Computed values

r2SCAN predicts that a Ga atom (bonded to 5 O; 3.51 Å from the defect) at interstitial H (charge +1; as a hydroxyl; nearest metals Ga at 2.4 Å, Ga at 2.5 Å, Ga at 2.7 Å, Ga at 3.0 Å and Ga at 3.5 Å) in Ga$_2$O$_3$ in the amorphous phase (remark: not checked against measurements; a learned potential made the glass; includes a lasting rearrangement of the glass; without the cell's charged background, about 0.2 eV higher per unit of positive charge; with the core hole its sign may differ) has an initial-state Ga 1s core-level binding energy shift relative to the Ga average in the defect-free film of -0.06 eV and a Ga 1s BE shift (initial state only, same atom, defective minus pristine) of -0.03 eV.